First-principles data

With PBE0, we obtain for zinc silicate in Fddd an E_g (PBE0) of 5.11 eV. As measured, Zn2SiO4 (willemite, R-3) has a band gap of 5.4 eV.
Calculations on Ac2BeO4 in P21/c with PBE0 yield an E_g (PBE0) of 6.23 eV.
With PBE0, we obtain for zinc metasilicate in Pnma an E_g (PBE0) of 6.63 eV.